First-principles data

PET-MAD-S 1.6 (machine-learned potential) predicts that Ti2Ru2IrRhAl2 (space group I4mm) has a bulk modulus of 190 GPa.

PBE0@PBE gives the point defect $\mathrm{P_{As}}^{0}$ in Al$_{2}$PAs (space group R3m, rhombohedral) (supercell of 52 atoms) a calculated widest gap near the Fermi level of 2.956 eV and a calculated gap between filled and empty levels of 2.956 eV.

hybrid DFT (HSE06) gives a two-dimensional crystal of In$_{3}$GaSe$_{4}$ (space group Pm, monoclinic) (2-layer) (remark: doubtful) an ionization potential of 6.12 eV.

DFT (LDA) predicts that a (11$\bar{2}$0)-oriented surface of InAl$_{2}$Sb$_{3}$ (space group P3m1, trigonal) (8.8 Å slab) has an ionization potential of 4.98 eV.

DFT (r2SCAN) gives a thin film exposing the (11$\bar{2}$0) face of ThPb (ca. 9 Å thick, outermost lead exchanged for germanium) a density of states within about 0.2 eV of the Fermi level of 0.685 states/eV per atom.

DFT-PBEsol predicts that a (001)-oriented surface of TiNiGe (space group Pnma, orthorhombic) (10.6 Å slab) has a mean distance to the nearest neighbour of 2.425 Å, a distance between the film's outermost nuclei of 9.259 Å and a shortest distance between two atoms of 2.310 Å.

HSEsol gives a two-dimensional crystal of tetradymite-type Sb$_{2}$SeTe$_{2}$ (3-layer) an electron affinity of 4.46 eV.

DFT-PBE gives the point defect $\mathrm{Li_{Mg}}$ (site 2 of 2) in Mg$_{4}$ZrN$_{4}$ (space group P$\bar{4}$3m, cubic) (site fraction 1/16) a lattice constant a of 4.925 Å, a mean distance from the doped site to its 4 nearest neighbours of 2.147 Å and a change in volume per atom of -1.010 %.